[HSE06 ΔSCF on r²SCAN geometries] BN (space group F-43m), C on B's site next to Si on B's site, charge 0, atom: N with 1 C at 1.53 Å, 2 B at 1.53 Å and 1 Si at 1.70 Å, 1.5 Å from the defect (remark: such values missed their lab check): core-level N 1s binding-energy shift (relative to the perfect crystal) = 0.38 eV
[r²SCAN] Si (space group Fd-3m, #227), interstitial Zn at the perfect 60° dislocation, Burgers vector 1/2⟨110⟩, line along ⟨110⟩, glide plane (111), core structure: glide set, with a 5/7 ring and its core atoms paired along the line, one defect per 15.4 Å of line (remark: this method missed its lab check): binding energy to the dislocation (positive if they attract, charge +1) = 1.14 eV, binding energy to the dislocation (positive if they attract, charge 0) = 1.50 eV
[rev-vdW-DF2] Sc in place of one Si atom 0.4 Å below the Si-terminated NbSi2(10-12) surface (remark: this method missed its lab check on pure metals): substitution energy (Sc taken from solid Sc, Si returned to solid Si) = 0.12 eV, segregation energy (from the like site 4.1 Å deep, negative if this site is favored) = -1.09 eV
[r²SCAN] MgZn7Se8 (space group F-43m), Ta on Zn's site, an ordered alloy, on the 4b site with 4 Se neighbours at a mean 2.47 Å (remark: the spin is unsure): unpaired electrons (charge +3) = 0.0, unpaired electrons (charge +2) = 1, unpaired electrons (charge +1) = 2, local moment on the Ta atom (charge +2, in its PAW sphere) = 0.69 μB, local moment on the Ta atom (charge +1, in its PAW sphere) = 1.31 μB
[PBEsol on r²SCAN geometries] an extra Ge atom in amorphous sp²-bonded BN, charge +2, Fermi level at mid-gap, mean over cells' lowest sites (remark: not checked against measurements; the glass is a bond-switching model; the glass settled further in some cells): solution energy (against bulk Ge) = 0.69 eV, solution energy (against a free Ge atom) = -3.46 eV
[rev-vdW-DF2] pristine Mo(110), band of the bend of CH bonded to two C and two Mo (mixed with the C-C stretch of CH bonded to two C and two Mo; the highest in wavenumber of 5 such; one mode per cell) at the reacting site after the step C5H5* → C5H4* + H* (earlier: Cp is adsorbed alone), 1.1 nm² cell (remark: such values missed their lab check in r2SCAN+rVV10; the product may have lower forms): harmonic wavenumber = 1091 cm-1
[r²SCAN] amorphous In-Ga-Zn oxide (In:Ga:Zn = 1:2:1), O atom (bonded to 1 In and 2 Ga; 2.91 Å from the defect) at an O vacancy (charge +2; the missing O was bonded to 2 Ga and 2 Zn; nearest metals Ga at 2.1 Å, Zn at 2.2 Å, Zn at 2.5 Å, Ga at 2.6 Å and Ga at 3.4 Å) (remark: such values missed their lab check; a learned potential made the glass): quadrupole coupling C_Q of ¹⁷O = 4.93 MHz, field-gradient asymmetry η = 0.35
[PBE0-D3(BJ)//ωB97X-D3(BJ)] the product complex of the gas-phase protolysis Rh(EtCp)(cod) + N2H4 → Rh(NH2NH)(cod) + EtCpH, singlet; EtCpH: 1-ethylcyclopentadiene, cod: 1,5-cyclooctadiene (remark: not checked against measurements): enthalpy at 298 K relative to the separated reactants = 92.8 kJ/mol
[HSE06+rVV10 on r²SCAN+rVV10 geometries] one Y atom on free-standing monolayer h-BN with a 21.8° tilt boundary of pentagons and heptagons, with N-N bonds (remark: not checked against measurements; a trap on the path costs more to leave; from below, a trap on the path costs more to leave; the highest hop lies on one face, not in the crossing): barrier to pass through the sheet from where it lands (from above) = 0.33 eV, barrier to pass through the sheet from where it lands (from below) = 0.53 eV
[harmonic transition-state theory on RPBE//rev-vdW-DF2] reaction Ti(N(CH3)2)2Cl2* → Ti(N(CH3)2)2Cl* + Cl* on Al-terminated Al3Ti(110) precovered with 5.0 C2H5 per nm², 1.4 nm² cell (remark: only an estimate, as no saddle converged; may be too fast, as any rise to the separated fragments isn't counted): log10 of the reaction probability per collision from the gas (300 °C, if the layer doesn't block it) = -28.8
[HSEsol] bixbyite Y2O3, Hf at the Y position neighboring an O monovacancy (Hf(Y)–V(O)), in its lowest form at each charge (remark: not checked against measurements): relaxation volume (charge 0) = -4.5 Å³
[r²SCAN molecular dynamics] fluorinated monoclinic HfO2(001), with 7.6 bridging F per nm², then modified (O replaced by 2 F: 0.9 per nm²), recoil ejection of HfF3 from the surface, kick along the outward normal to the group HfF3 as a whole with ligands that it shared with its neighbours, which has 4 Hf-O and 3 F-Hf bonds to the surface and whose Hf lies 2.30 Å below the highest atom, 1.06 nm² cell at 0 K, one trajectory after a recoil of 23.94 eV (remark: may be off, as the trajectory didn't conserve energy well): gain in potential energy (at 109.7 fs) = 10.69 eV, gain in potential energy (at 132.56 fs) = 12.28 eV, gain in potential energy (at 155.92 fs) = 13.73 eV, gain in potential energy (at 183.44 fs) = 14.69 eV, gain in potential energy (at 214.03 fs) = 15.00 eV, gain in potential energy (at 246.94 fs) = 15.30 eV
[PBEsol on r²SCAN geometries] TiAlN2 (space group I41/amd), Mg on Al's site, an ordered alloy (remark: not checked against measurements): solution energy (against bulk Mg and bulk Al) = -0.03 eV
[HSE06 on r²SCAN geometries] amorphous Ga-Zn mixed oxide with a molar Ga-to-Zn ratio of 1:5, O atom (bonded to 4 Zn; 3.86 Å from the defect) at an O vacancy (charge 0; the missing O was bonded to 1 Ga and 3 Zn; nearest metals Zn at 1.5 Å, Zn at 1.6 Å, Zn at 1.6 Å, Ga at 2.6 Å and Zn at 3.2 Å) (remark: such values missed their lab check; a learned potential made the glass): quadrupole coupling C_Q of ¹⁷O = 3.57 MHz
[r²SCAN ΔSCF on r²SCAN+rVV10 geometries] bare Pt(111) surface, C atom (bonded to O and 2 C, and to Pt of the surface; C-O 1.36 Å, C-C 1.49 to 1.53 Å, C-surface Pt 2.11 Å) of intact adsorbed hexafluoroacetylacetone (enol), coverage 0.94 per nm² (remark: not checked against measurements): core-level C 1s binding-energy shift (relative to C bonded to O and 2 C in gaseous Hhfac, 1.23, 1.43 and 1.54 Å from its heavy neighbours, after adding the adsorbate-free surface's work function) = -3.15 eV, initial-state part of the C 1s shift (relative to C bonded to O and 2 C in gaseous Hhfac, 1.23, 1.43 and 1.54 Å from its heavy neighbours, after adding the adsorbate-free surface's work function) = 0.00 eV, final-state (screening) part of the C 1s shift (relative to C bonded to O and 2 C in gaseous Hhfac, 1.23, 1.43 and 1.54 Å from its heavy neighbours, after adding the adsorbate-free surface's work function) = -3.15 eV
[GGA-PBEsol] uncharged 180° domain wall in an NbOI2-type monolayer of NbOClI (Cl and I on alternate bridges, with the metals paired across Cl), started within a pair of chains, two walls per 4 cells (remark: not checked against measurements; the wall may be at a saddle, and functionals differ widely): wall energy (negative if stripes are preferred) = 0.46 meV/Å, wall width (from the steepest gradient between rows) = 3.3 Å, peak polar displacement between the walls as a share of the uniform layer's = 0.99